Formula & Case & Theory & Remark & Thermodynamic charge transition level ε(+2/+1) relative to the valence band maximum of monolayer WSe$_2$ [eV] \\
\hline
V_O near the a-Al$_2$O$_3$/1L-WSe$_2$ interface & at a depth of 2.5 Å in amorphous Al$_2$O$_3$ from interface 2, 3-fold coordinated by Al & HISS & one site in one model; a metastable level in HSE06; not converged with the cell's size; a lower structure may be missing; the same calculation in HSE06 missed its lab check & 1.09 \\